A-type Y2O3 in P-3m1, +1.5% uniaxial strain along [1-100] by HSE06 -> calculated minimum direct band gap 5.929 eV [expt.: unstrained Y2O3 (Ia-3): band gap 5.6 eV (approximate value)]
TiMoAl2 in Imm2 by MACE-MPA-0 (machine-learned potential) (remark: without LO-TO splitting) -> highest-frequency Γ mode without LO–TO splitting 280 1/cm
platinum diantimonide in Fm-3m by BEEF-vdW -> minimum optical phonon frequency ω_min at the Γ point (imaginary modes negative) 101.5 1/cm
Se in P3121, +2.25% shear strain between [11-20] and [0001] by rev-vdW-DF2 (remark: doubtful: the differences between the cells may be largely numerical noise or rounding) -> Tr(κ_L)/3 at 300 K 2.704 W/m·K, basal-plane (⊥ c) lattice thermal conductivity at T = 300 K 1.679 W/m·K, lattice contribution to the c-axis thermal conductivity at 300 K 4.753 W/m·K, average κ_L at 300 K (isotopically pure) 2.754 W/m·K [expt.: unstrained Se (P3121): thermal conductivity 4.5 W/(m K) (along c, 300 K); unstrained Se (gray (trigonal), P3121): thermal conductivity 1.31 W/(m K) (in the basal plane, 298 K); unstrained Se (hexagonal, P3121): thermal conductivity 2.04 W/(m K) (298 K)]
Hg2Mg3S2Te3 in R3m by PET-OMat-S (machine-learned potential) -> Hill-averaged shear modulus G_H 12.20 GPa, Young's modulus (Voigt–Reuss–Hill average) 33.11 GPa, c11 58.55 GPa, c12 29.29 GPa, c13 25.73 GPa, c33 67.69 GPa
Zr2Nb in I4/mmm, in the unit cell of Ta2Nb by HSE06 -> near-Fermi-level density of states (DOS, window half-width ≈ 0.2 eV) 1.211 states/eV per atom, average v_F 4.530 10⁵ m/s
SnGeS2 in Pm by rVV10 -> bulk modulus B 27 GPa
argentic fluoride in P21/c, (001)-plane biaxial strain: +1%, cell clamped out of plane by HSE06 (remark: without LO-TO splitting) -> highest-frequency Γ mode without LO–TO splitting 471 1/cm
Sr2SnBi2 in Cmc21 by TASK -> calculated E_g 0.48 eV
PbCd3Se3Te in Pmm2, biaxial ε_∥ = +1.5%, (010) plane by r²SCAN -> average volume per atom 33.4 Å³ per atom
HgSn in Pm-3m by GW (G0W0 from PBEsol) -> calculated E_g 0.00 eV [expt.: HgSn (phase not stated): band gap 0 eV (a metal, no gap)]
Cd2Zn3O5 in I-4m2 by r²SCAN0 -> calculated minimum direct band gap 2.532 eV [expt.: Cd0.4Zn0.6O (alloy, wurtzite, P63mc): optical gap 2.95 eV (direct, electrodeposited polycrystalline film, optical transmission)]
Y2S2BrI in Pmm2 by MVS (remark: doubtful) -> effective mass of electrons 0.75 m₀
AlInGa2As3Sb in Amm2, +4.5% biaxial strain in the (001) plane by r²SCAN -> strain energy 28.71 meV per atom, average in-plane stress (σ_xx + σ_yy)/2 (tensile > 0) 3.758 GPa
Ca3PBr3 in Pm-3m, ε_[001] = -1%, uniaxial by r²SCAN -> minimum optical phonon frequency ω_min at the Γ point (imaginary modes negative) 42.83 1/cm, average high-frequency dielectric constant 4.476, directionally averaged long-wavelength refractive index 2.116
Ca2Ag3 in Immm by r²SCAN -> near-Fermi-level density of states (DOS, window half-width ≈ 0.2 eV) 0.457 states/eV per atom, orientationally averaged unscreened plasma frequency 5.363 eV, mean ρ_0 × λ over crystal directions 13.50 10⁻¹⁶ Ω m²
ZrHfSe2Te2 in P2/m by LDA -> formation enthalpy -1.09 eV/atom
AgMn2InTe4 in I-42m, biaxial ε_∥ = -1.5%, (001) plane by PBEsol+U -> highest spin moment of any atom 4.542 μ_B
Ag3AuTeSe in R3, -0.8% biaxial strain in the (0001) plane by PBEsol (remark: without LO-TO splitting) -> highest-frequency Γ mode without LO–TO splitting 191 1/cm
MnCo2Al in Fm-3m, -0.8% biaxial strain in the (001) plane by HSE12s -> magnetization M 1.94 μB/atom [expt.: unstrained MnCo2Al (Fm-3m): saturation moment per atom 1.01 μB (bulk)]
Ti3FeRh2 in P4/mmm by r²SCAN -> near-Fermi-level density of states (DOS, window half-width ≈ 0.4 eV) 0.812 states/eV per atom
SnGe3S8 in C2/m by rVV10 -> formation enthalpy -0.33 eV/atom
sodium acid fluoride in Pnnm by r²SCAN -> calculated E_g 8.11 eV
Ba3SrGa4Si4 in P-6m2 by LDA -> average volume per atom 24.5 Å³ per atom